VSiC2(11-20) slab [P3m1], 6.3 Å thin film / LDA / work function 4.64 eV